We ran CHGNet 0.3.0 (machine-learned potential) on MAX-phase V2GaC (+2% biaxial strain in the (0001) plane) and found that its V/N is 12.4 Å³/atom.
When monoclinic Li2Ge2Se3 (C2/m) is calculated with PET-MAD-S 1.6 (machine-learned potential), the V/N is 23.5 Å³/atom.
When cubic TaPd (Pm-3m) is calculated with SCAN, the V/N is 16.3 Å³/atom.
When cubic MgTaCo2 (Fm-3m) is calculated with WC, the V/N is 13.3 Å³/atom.